Relaxed structures from a DFT study of the gas-phase protolysis Si(CH3)3(N(CH3)2) + HBr → SiBr(CH3)2(N(CH3)2) + CH4

They can include metastable forms and fragments. Learned potentials proposed many of the starting structures.

A free molecule (1 Br, 4 C, 12 H, 1 N and 1 Si atoms, singlet), relaxed in ωB97X-D3(BJ):
19
pbc="F F F"
C -1.137 -1.612 -0.647
H -2.061 -2.02 -0.201
H -0.492 -2.465 -0.935
H -1.419 -1.074 -1.563
N -0.478 -0.718 0.293
C -0.144 -1.381 1.544
H 0.563 -2.221 1.396
H -1.056 -1.784 2.017
H 0.312 -0.673 2.25
Si 0.531 0.533 -0.294
C 1.008 1.707 1.064
H 1.632 1.222 1.828
H 0.112 2.126 1.55
H 1.593 2.536 0.637
C -0.244 1.398 -1.744
H -1.238 1.792 -1.477
H 0.396 2.241 -2.046
H -0.348 0.733 -2.614
Br 2.469 -0.34 -1.06
